Simulation summary

According to B3LYP-D4/C-PCM with 12 explicit outer waters, [Pt(NH3)2(OH)4] (solvent: water) (octahedral, S = 0) has a mean platinum–ammonia bond length of 2.064 Å, an average Pt–O distance to the hydroxo ligands of 2.025 Å, a H-bond count with outer waters (solute as donor) of 8 and a total number of HBs accepted from the outer solvating waters of 8.